Calculated properties

Crystal  Case  Theory  Activation barrier from the separately adsorbed reactants [eV]
reaction Ru(C6H6)(chd)* + O* → Ru(cyclo[CCHCHCHCHCH])(chd)* + OH* on Ru(0001)  chd: 1,3-cyclohexadiene  RPBE//rev-vdW-DF2  1.51